{"compound": "Mg2H2O3", "space_group": "P-3m1, trigonal", "method": "PET-OMAD-S+D3(BJ) (machine-learned potential)", "lowest optical phonon at the zone centre (negative if imaginary) [cm⁻¹]": 136.5}
{"compound": "beta-HfNCl", "method": "DFT-PBEsol", "lowest optical phonon at the zone centre (negative if imaginary) [cm⁻¹]": 105.0}